| Formula | Symmetry | Theory | Result |
|---|---|---|---|
| lithium strontium silver antimonide Li₂SrAg₂Sb₂ | R3̄m | DFT-r2SCAN | CIE L* 73; CIELAB red-green coordinate a* 0.00; CIE 1976 b* coordinate 0.00; CIELAB chroma C* 1 |
| strontium chromium fluoride SrCrF₄ | C2/c | r2SCAN + SOC | magnetocrystalline anisotropy K 0.71 MJ/m³; magnetic anisotropy energy (MAE) 0.39 meV per magnetic atom; anisotropy field 3.4 T; κ (magnetic hardness) 1.79; theoretical maximum energy product 56 kJ/m³; spin contribution to the magnetization 0.53 T |
| La-Sc-Pt-Ga compound La₂ScPt₄Ga₃ | P4̄m2 | DFT-r2SCAN | volume per atom 20.1 A^3/atom |
| strontium yttrium protactinium phosphide Sr₂YPaP₄ | P2/m | r2SCAN+rVV10 shifted to the HSE06 gap | refractive index at 589 nm normal to the ab plane 3.33; refractive index along the b axis at 589 nm 3.73; index of refraction for a-polarized light (589 nm) 3.77 |
| Mn-Ni-Ru-Sn compound MnNiRuSn | F4̄3m | DFT-r2SCAN | magnitude of the Mn spin magnetic moment with spin-orbit coupling 3.81 μB; magnitude of the Ni spin magnetic moment with spin-orbit coupling 0.71 μB; magnitude of the Ru spin magnetic moment with spin-orbit coupling 0.51 μB; net spin magnetic moment including spin–orbit interaction 5.01 μB per formula unit |
| Ni3TiTe4 | P-43m | DFT-HSE06 | calculated E_gap 0.00 eV |
| nickel aluminum germanide Ni₅Al₃Ge₂ | Cmcm | DFT-r2SCAN | E_f -0.47 eV per atom |
| cesium lithium chromium oxide CsLiCrO₄ | P2₁/c | r2SCAN + SOC | valence-band spin-splitting energy 0.00 meV; k-linear spin-splitting coefficient of the valence band 0.00 eV Å; conduction-band spin splitting Δ_c 0.00 meV; coefficient α of the linear-in-k spin splitting in the conduction band 0.00 eV Å |
| MnHf(AsO₄)₂ | I4̄m2 | r2SCAN+U | elastic constant C11 273 GPa; elastic constant C12 64.7 GPa; elastic constant C13 120 GPa; elastic constant C33 380 GPa; elastic constant C44 75.0 GPa; elastic constant C66 33.4 GPa |
| NpCl₂F₂ | P1̄ | r2SCAN+rVV10 shifted to the HSE06 gap | threshold energy for direct absorption of 1 per micrometer 3.35 eV; calculated energy difference ΔE (absorption onset minus band gap) 0.05 eV; threshold energy for direct absorption of 10 per micrometer 4.68 eV; direct optical absorption coefficient α at λ = 589 nm 0.00 per μm; ideal solar cell efficiency for a 0.5 μm thick absorber with direct absorption only 1.3 % |
| chromium nitride CrN | P6̄m2 | DFT-r2SCAN | unscreened plasma frequency 2.82 eV; square root of the mean-square Fermi velocity 2.67 ×10⁵ m/s; resistivity–mean free path product (ρλ) 17.1 ×10⁻¹⁶ Ω m²; minimum plasma frequency 2.05 eV; maximum plasma energy ħω_p 3.92 eV; resistivity–mean free path product along the best axis 9.50 ×10⁻¹⁶ Ω m² |
| magnesium palladium telluride Mg₃Pd₁₂Te | P4/mmm | DFT-r2SCAN | unscreened plasma frequency 3.46 eV; square root of the mean-square Fermi velocity 2.75 ×10⁵ m/s; resistivity–mean free path product (ρλ) 14.1 ×10⁻¹⁶ Ω m²; minimum plasma frequency 3.13 eV; maximum plasma energy ħω_p 3.62 eV; resistivity–mean free path product along the best axis 12.6 ×10⁻¹⁶ Ω m² |
| Na2H4TeO6 | C2/c | r2SCAN+rVV10 | elastic constant C44 15.9 GPa; elastic constant C55 16.7 GPa; elastic constant C66 27.9 GPa; elastic constant C15 0.0 GPa; elastic constant C25 -0.9 GPa; elastic constant C35 -1.0 GPa |
| Na₂AgPS₄ | Pmn2₁ | DFT-r2SCAN | effective mass of holes in the a direction 0.83 m0; m_h* along c 1.5 m0; hole effective mass along the b axis 2.2 m0 |
| silver manganese oxide Ag₂Mn₃O₈ | C2/m | r2SCAN+U | resistivity–mean free path product along the worst axis 126 ×10⁻¹⁶ Ω m²; spin polarization of the current 100 % |
| Au-Ga-Sn compound Au₅GaSn | P4/mmm | DFT-r2SCAN | ε_1 at 633 nm -20; imaginary part of the dielectric function at 633 nm 11 |
| Ca-La-Pd compound Ca₂LaPd | Pnma | DFT-r2SCAN | average QTAIM atomic volume of Ca 18.8 Å³; average QTAIM atomic volume of La 45.6 Å³; average QTAIM atomic volume of Pd 45.6 Å³ |
| Y-Ir-In compound YIrIn₄ | Cmcm | DFT-r2SCAN | EFG tensor eigenvalue V_zz for Y 8.41 ×10²¹ V/m²; asymmetry parameter of the electric field gradient at Y 0.19 |
| Pd-Ga-Al compound PdGa₁₂Al₆ | R3̄ | DFT-r2SCAN | ε_1 at 633 nm -31; imaginary part of the dielectric function at 633 nm 33 |
| Nb-Mn-Zn compound Nb₃Mn₈Zn | Cm | DFT-r2SCAN | E_f 0.00 eV per atom |
| Cu₂MgSi₄O₁₂ | P1̄ | DFT-r2SCAN | average electron effective mass 4.90 m0 |
| Mg-Al-Sn compound Mg₁₄AlSn | Amm2 | DFT-r2SCAN | E_f 0.00 eV per atom |
| La-Sc-Zn-In compound LaScZn₂In₂ | P3m1 | DFT-r2SCAN | shear modulus G 48.8 GPa; Young's modulus of elasticity 118 GPa; Poisson's ratio 0.21; ρ_calc 6.56 g/cm3; modulus of hydrostatic compression 67.3 GPa; universal anisotropy index A^U 0.17 |
| La-Cu-Ag compound La₂CuAg | Amm2 | DFT-r2SCAN | net magnetization 0.09 μB per atom |